First-principles data

DFT (r2SCAN) predicts that Sc3Zn7Al2 (space group R-3m) has a Fermi-level density of states of 0.62 per eV per atom.
DFT (r2SCAN) predicts that orthorhombic O2 Sr1 (space group Pnma, #62) has an E_above_hull of 23 meV atom⁻¹, an atomization energy per atom of 4.57 eV/atom and a D_calc of 4.36 g/cm3. Experimentally, O2 Sr1 (I4/mmm) has a density of 4.78 g/cm³.